gas-phase dissociative electron attachment e⁻ + BCl(NEtMe) → B(NEtMe) + Cl⁻; PBE0-D3(BJ)//ωB97X-D3(BJ) (remark: not checked against measurements); thermochemical threshold energy at 0 K 0.51 eV